Simulation summary

| Formula | Space group | Case | Functional | Remark | Result |
|---|---|---|---|---|---|
| Pt2GeSi | Pmma | +1.5% biaxial strain in the (001) plane | PET-OMat-S (machine-learned potential) | - | elastic strain energy 4.936 meV atom⁻¹; ⟨σ_∥⟩ (tension positive) 3.303 GPa |
| monoclinic Cr2Y2BaO7 | C2/m | - | DFT-r2SCAN | - | magnetic moment per atom 0.00 μ_B/atom |
| rhombohedral ZnGeTi2O6 | R3 | under biaxial strain of -2% in the (0001) plane | DFT-r2SCAN | - | directional harmonic mean hole mass ⟨1/m_h*⟩⁻¹ 3.182 m_0; elastic strain energy 5.762 meV atom⁻¹; ⟨σ_∥⟩ (tension positive) -4.292 GPa |
| Cs2PbSnBr6 | P4/m | - | PBEsol+D3(BJ) | - | directional harmonic mean hole mass ⟨1/m_h*⟩⁻¹ 0.131 m_0 |
| orthorhombic NbLaO4 | Cmmm | - | DFT-PBE | - | effective mass of electrons 0.77 m_0 |
| GeSSe | P3m1 | - | PET-OMat-S+D3(BJ) (machine-learned potential) | without LO-TO splitting | highest-frequency Γ mode without LO–TO splitting 347 cm-1 |
| ZnTe | - | +3% uniaxial strain parallel to [110] | bond-order (force field) | - | elastic strain energy 3.957 meV atom⁻¹; applied uniaxial stress (σ > 0 for tension) 1.466 GPa |
| orthorhombic Ga3PNSb | Imm2 | - | PBE+D4 | - | mean density of states in a window of roughly ±0.2 eV centred on E_F 0.204 states/eV per atom |
| Co3PtSi4 | R3 | -1% uniaxial strain along [0001] | DFT-PBEsol | - | mean density of states in a window of roughly ±0.2 eV centred on E_F 0.442 states/eV per atom |
| hexagonal CuIr | P-6m2 | under biaxial strain of +2.25% in the (0001) plane | PET-OMat-S (machine-learned potential) | without LO-TO splitting | highest-frequency Γ mode without LO–TO splitting 229 cm-1 |
| tetragonal Ga2InPAs2 | I-4m2 | - | PET-MAD-S 1.6 (machine-learned potential) | - | formation energy from the elements -0.41 eV per atom |
| HfMo2N3 | P-6m2 | +3% biaxial strain in the (10-10) plane | PET-OMat-S (machine-learned potential) | - | atomic volume 11.1 Å³ per atom |